According to PBE+D3(BJ), a sheet of skippenite (Bi2Se2Te) in R-3m (1 layer) has a CBM depth below vacuum of 4.70 eV.